First-principles data

Formula  System  Theory  Remark  Trap level E_t − E_v (+2/+1) [eV]  Trap depth E_c − E_t (+2/+1) [eV]  Trap level E_t − E_v (+1/0) [eV]  Donor ionization energy (+1/0) [eV]
Ruddlesden–Popper Ba3Sn2O7  interstitial barium  r2SCAN with HSE06 band edges  further charges may be stable  3.47  0.07  3.52  0.02